First-principles data

Formula  Symmetry  System  Method  Magnetization M [μB per atom]
Mn$_{3}$Rh  Pm$\bar{3}$m  +0.75% equibiaxial strain in (001)  PBEsol+SOC  0.34
GdLaO$_{2}$  C2/m  -  PBEsol  1.70